Calculated properties

NiScSi3 (space group Cmmm) (r²SCAN geometry, c < a < b setting) was studied in HSE06 + Boltzmann transport with a constant mean free path (remark: not checked against measurements), where its transverse orbital magnetoresistance Δρ/ρ at Bλ = 100 T nm (averaged over three axes) equals 2.3 %, its transverse orbital magnetoresistance Δρ/ρ at Bλ = 1000 T nm (averaged over three axes) equals 57 %, its longitudinal orbital magnetoresistance Δρ/ρ at Bℓ = 100 T nm, averaged over three axes equals 0.87 % and its longitudinal orbital magnetoresistance Δρ/ρ at Bℓ = 1000 T nm, averaged over three axes equals 17 %.
A C atom (in C4H12N, which has no bond to the surface; bonded to 3 H and C; 2.6 Å above the adsorbate-free surface's top heavy atom) of reacted HNEt2 (turned into C4H12N (with H from the slab, with no bond to the surface)) on OH-terminated amorphous SiO2 (4.1 OH nm⁻²) (surface concentration Γ = 0.69 nm⁻²) was studied in HSE06 ΔSCF on r2SCAN+rVV10 geometries (remark: its lab check passed, but had no case like this; one small patch, and a learned potential made the glass; the surface is metastable, as it has a lower form; other products may be lower), where its C 1s XPS peak position on a binding-energy scale zeroed at the adsorbate-free surface's vacuum level and calibrated with one measured line equals 291.34 eV.
The O_i–S_Si pair in Si (silicon) (charge +1, spin 1/2, about C1 symmetry, nucleus: Si with 4 Si at 2.35 to 2.36 Å, 3.65 Å from the atom with the most spin) was studied in PBEsol on HSE06 geometries, where its Voronoi spin population of the atom equals 0.025 electrons.
Within r2SCAN meta-GGA, the Σ85 (13 1 0)[001] symmetric tilt grain boundary in bcc W (remark: not checked against measurements) is found to have a work of separation relative to the crystal's relaxed free surfaces of 7.04 J m-2 and a W_sep (perfect crystal, cleaved on the boundary planes) of 8.70 J m-2.